Task: estimate the PBEsol+D3(BJ) result for the (100) surface of AgCu2Sn (Ama2) (4.4 Å film).
Answer: work function 4.44 eV

Q: What does r²SCAN give for the PtCu₄ (001) surface (Immm, #71) (13.2 Å thin film) (remark: doubtful: it includes the strain energy of another functional's geometry)?
A: The surface energy is 1.90 J/m2.

Q: What does PBE+D3(BJ) give for HfSnS2Se2 (Pm)?
A: The mean spacing of the layers is 5.984 Å.

Q: What does vdW-DF-cx give for a neutral Se vacancy in rocksalt tin(II) selenide (Fm3̄m, #225) (in the tin-rich limit, using a cell of 32 atoms) (remark: doubtful: it includes the strain energy of another functional's geometry)?
A: The formation energy is 1.72 eV.